Simulation summary

Within r²SCAN+rVV10, AuSiP (P63mc) is found to have a net magnetic moment μ of 0.00 μB per atom.

Within r²SCAN, from the optical spectrum, ScPtGe (Pnma) is found to have a free-carrier plasma frequency ωp of 3.99 eV.

Within PBEsol, for the best-conducting or the mean polarisation, CaMg7B2 (P3m1) (wavelength: 633, thickness: 10) is found to have a first plasmon energy Ep (best-conducting or mean polarisation) of 7.09 eV.

Within r²SCAN, HfSnN2 (R3m) is found to have a calculated energy band gap of 1.12 eV.

Within r²SCAN, CaPbLa2I4 (Imm2) is found to have a net magnetic moment μ of 0.00 μB per atom.

Within PBEsol, from the optical spectrum, MgRhSi (Pnma) (wavelength: 633, thickness: 10) is found to have a free-carrier plasma frequency ωp of 4.35 eV.

ThAu2N (Cmcm) was studied in r²SCAN, where its calculated energy band gap equals 0.00 eV.

Within a calculation of effective masses (r²SCAN on HSE06's structure, without spin-orbit coupling), RbScO2 (R-3m) is found to have a hole effective mass in the lightest direction of 1.81 m₀, an effective hole mass mh* along the direction of largest mass of 2.53 m₀, a VB1–VB2 splitting at the VBM of 0.00 eV, a minimum energy separation to the next conduction band for states near the CBM of 2.06 eV and a minimum VB1–VB2 splitting over states near the VBM of 0.00 eV.

Within r²SCAN, CaNi2SiP (I4mm) is found to have a 300 K resistivity of 8-nm-wide square nanowires calculated with the r²SCAN functional of 28.8 μΩ·cm.

Within r²SCAN, Ti3InH (R-3m) (remark: the magnetic order is undecided) is found to have a largest local moment of 0.08 Bohr magnetons, a μ_0M_s of 0.07 T, a Fermi-level spin polarization magnitude of 10 % and a FM stabilisation energy against the most favourable competing order of 1.5 meV per magnetic atom.

CsRb2 (I4/mmm) was studied in r²SCAN, where its volume equals 103.8 A^3/atom.

Within r²SCAN+rVV10 with independent particles and HSE06's gap, at 589 nm, CsBr2Cl (R3m) is found to have an optical birefringence at λ = 589 nm (provided ħω is below the direct bandgap) of 1.066.

Na4BaAs2 (R-3m) (start: r²SCAN) was studied in G₀W₀@r²SCAN, where its smallest vertical quasi-particle gap at the G₀W₀ level with an r²SCAN reference equals 1.67 eV and its G₀W₀/r²SCAN gap difference Eg(direct) − Eg(fundamental) equals 0.03 eV.

Within r²SCAN+rVV10, LaIn3 (Pm-3m) is found to have a heat of formation of -0.60 eV per atom. When it is measured, the formation enthalpy is -209 kJ/mol, or -0.542 eV/atom (AuCu3 type, 298 K, calorimetry).

Within r²SCAN, Ni7Ga8 (Pm-3m) is found to have a G-modulus of 53 GPa and a Young's modulus of 144 GPa.

Within r²SCAN, Sc2PbC MAX phase is found to have a volume of 18.8 A^3/atom.